compound, symmetry, method, remark, result
"CuInSe2 containing 10^18 Zn atoms/cm³, grown at 600 °C, anion richness 0.9 (0 = anion-poor, 1 = anion-rich) and copper share 0.8", -, r2SCAN, "in holes, at the solubility limit", log10 of the doping limit in cm⁻³ 21.07
Ga3InAs3P strained by +2%, -, "golden rule on k·p from HSE with spin-orbit coupling, exact exchange interpolated by composition", -, radiative recombination coefficient B 1.25 10⁻¹⁰ cm³/s
ZnNiGd, "P-62m, hexagonal", DFT-r2SCAN, the magnetic order is undecided, net magnetization 0.00 Bohr magnetons per atom
3.2 nm HfO2/1.4 nm SiO2 stack with 4-fold coordinated fluorine next to yttrium in the HfO2, -, HSE06 trap levels in a multiphonon trap-assisted tunnelling and Tsu-Esaki device model, -, decimal logarithm of the gate current per unit area in amperes per square centimetre -4.25
TbFe2Si2, I4/mmm, DFT-r2SCAN, -, density ρ 6.94 g cm⁻³; signed distance to the hull of all other phases (positive above) -32 meV per atom; total DOS at the Fermi energy 0.27 per eV per atom
"(Be, Hf)-codoped Σ5(210) GB in Ir", -, DFT-PBE, -, work per unit area to separate the interface into two free surfaces 4.95 J/m2; solute segregation energy -1.40 eV per solute; GB embrittlement potency -0.329 eV per solute; segregation energy ΔE_seg for the least favourably bound solute atom -1.49 eV
"HfO2: polar orthorhombic HfO2 with 1 N, 1 Ti and 1 H added, and 1 Hf and 2 O removed, in charge state +2, structure b661fc", -, DFT-r2SCAN, -, energy change from the start -1.29 eV
CoZnGe, P4/nmm, DFT-r2SCAN, -, net magnetization 0.00 Bohr magnetons per atom